formula  space group  method  result
In2LiPt  Fm-3m, no. 225  SCAN  density of states within about 0.2 eV of the Fermi level 0.218 states/eV per atom; mean Fermi velocity 12.22 10⁵ m/s
GePd2  P63/mmc, no. 194  PBEsol  density of states within about 0.2 eV of the Fermi level 0.531 states/eV per atom